{"compound": "zirconium disulfide", "space_group": "Pca2_1", "method": "r2SCAN meta-GGA", "relative energy vs. the P42/nmc polymorph [meV atom⁻¹]": -133.9}